We ran DFT (r2SCAN) on Sr6N3Br2Cl (P-3m1) and found that its hole mass (in the ab plane) is 11 m_e.
When Ag2BiScS4 (P2/m) is calculated with DFT (r2SCAN), the hole mass (at 16° from c) is 0.12 m_e, the hole mass (at 16° from the normal to the bc plane) is 0.62 m_e and the hole mass (along b) is 0.80 m_e.
We ran DFT (r2SCAN) on ScCuLi2O4 (I-4m2) and found that its hole mass (in the ab plane) is 0.54 m_e and its hole mass (along c) is 6.8 m_e.
We ran r²SCAN+U on FeTl3F6 (P21/c) and found that its hole mass (at 4° from c) is 1.8 m_e, its hole mass (along b) is 2.1 m_e and its hole mass (at 4° from the normal to the bc plane) is 5.9 m_e.
We ran DFT (r2SCAN) on AlLaTeO6 (P-31c) and found that its hole mass (in the ab plane) is 4.2 m_e and its hole mass (along c) is 4.2 m_e.
When UZnSr2S5 (Cmc21) is calculated with DFT (r2SCAN), the hole mass (along a) is 0.66 m_e and the hole mass (along c) is 4.4 m_e.
We ran DFT (r2SCAN) on chalcopyrite ZnGeP2 (I-42d) and found that its hole mass (in the ab plane) is 0.41 m_e and its hole mass (along c) is 0.37 m_e. When ZnGeP2 (I-42d) is measured, the hole mass is 0.5 m_e (260 to 430 K, transport) and the hole mass is 0.5 m_e (chalcopyrite).
When NbO2F (Amm2) is calculated with DFT (r2SCAN), the hole mass (along b) is 0.90 m_e and the hole mass (along a) is 5.1 m_e.
When NiTiAsO6 (P-31c) is calculated with r²SCAN+U, the hole mass (in the ab plane) is 1.7 m_e and the hole mass (along c) is 0.62 m_e.
When C12H28N4O2P2 (P-1) is calculated with r²SCAN+rVV10, the hole mass (at 23° from [1−11]) is 1.7 m_e, the hole mass (at 9° from [111]) is 2.5 m_e and the hole mass (at 25° from [11−1]) is 12 m_e.
When CrSnSbO6 (P42nm) is calculated with r²SCAN+U, the hole mass (in the ab plane) is 12 m_e and the hole mass (along c) is 36 m_e.
We ran r²SCAN+rVV10 on PdTlBr3 (C2/c) and found that its hole mass (at 4° from [101]) is 0.45 m_e, its hole mass (at 4° from [10−1]) is 2.3 m_e and its hole mass (along b) is 24 m_e.
We ran DFT (r2SCAN) on Na2SnC4O8 (C2/c) and found that its hole mass (at 2° from a) is 1.8 m_e, its hole mass (along b) is 9.4 m_e and its hole mass (at 2° from the normal to the ab plane) is 26 m_e.
When MnMg3Br8 (R-3m) is calculated with r²SCAN+U+rVV10, the hole mass (in the ab plane) is 1.4 m_e and the hole mass (along c) is 2.0 m_e.
We ran r²SCAN+rVV10 on Bi3EuO4Cl4 (Pmm2) and found that its hole mass (along a) is 1.0 m_e, its hole mass (along b) is 1.2 m_e and its hole mass (along c) is 35 m_e.
We ran r²SCAN+rVV10 on C12H8MnN2O4 (C2/c) and found that its hole mass (along a) is 15 m_e and its hole mass (along b) is 47 m_e.
When cadmium hexacyanoruthenate(II) (P-31m) is calculated with DFT (r2SCAN), the hole mass (in the ab plane) is 2.1 m_e and the hole mass (along c) is 1.4 m_e.
We ran DFT (r2SCAN) on RbTlH2F4 (I422) and found that its hole mass (in the ab plane) is 1.6 m_e and its hole mass (along c) is 0.76 m_e.
When gadolinium oxyfluoride (P4/nmm) is calculated with DFT (r2SCAN), the hole mass (in the ab plane) is 1.6 m_e and the hole mass (along c) is 34 m_e.
When TlCu2NbS4 (Ama2) is calculated with DFT (r2SCAN), the hole mass (along a) is 0.68 m_e, the hole mass (along b) is 6.0 m_e and the hole mass (along c) is 6.2 m_e.
We ran DFT (r2SCAN) on MgLaB3O7 (Cmme) and found that its hole mass (along b) is 2.8 m_e, its hole mass (along a) is 4.8 m_e and its hole mass (along c) is 12 m_e.
We ran r²SCAN+rVV10 on SnSr5S6 (C2/m) and found that its hole mass (at 6° from c) is 2.0 m_e, its hole mass (at 6° from the normal to the bc plane) is 2.1 m_e and its hole mass (along b) is 9.6 m_e.
We ran r²SCAN+U+rVV10 on TlCoFe2Br8 (P1) and found that its hole mass (at 5° from [1−10]) is 3.6 m_e, its hole mass (at 4° from [111]) is 20 m_e and its hole mass (at 5° from [11−1]) is 32 m_e.
We ran DFT (r2SCAN) on calcium erbium sulfide (Pnma) and found that its hole mass (along c) is 0.36 m_e, its hole mass (along a) is 1.6 m_e and its hole mass (along b) is 2.8 m_e.
When InHg2RbTe4 (I222) is calculated with r²SCAN+rVV10, the hole mass (along b) is 1.6 m_e, the hole mass (along c) is 1.7 m_e and the hole mass (along a) is 2.1 m_e.
When C22H16F6O2S2 (P-1) is calculated with r²SCAN+rVV10, the hole mass (at 2° from b) is 2.2 m_e and the hole mass (at 21° from [101]) is 27 m_e.
When CoSnF6·6H2O (P-1) is calculated with r²SCAN+U+rVV10, the hole mass (at 8° from a) is 27 m_e.
We ran DFT (r2SCAN) on Sm3OSF5 (Pm) and found that its hole mass (along b) is 1.4 m_e, its hole mass (at 5° from c) is 7.2 m_e and its hole mass (at 5° from the normal to the bc plane) is 27 m_e.
We ran r²SCAN+rVV10 on CaBaSe2 (P63/mmc) and found that its hole mass (in the ab plane) is 1.2 m_e and its hole mass (along c) is 0.23 m_e.
When OsPrH5 (Cmcm) is calculated with DFT (r2SCAN), the hole mass (along c) is 0.61 m_e, the hole mass (along a) is 3.1 m_e and the hole mass (along b) is 11 m_e.
We ran r²SCAN+rVV10 on C14H14N2Na2O5 (Pc) and found that its hole mass (along b) is 4.1 m_e and its hole mass (along c) is 4.4 m_e.
When TiAmSrO4 (I4mm) is calculated with r²SCAN+U, the hole mass (in the ab plane) is 25 m_e.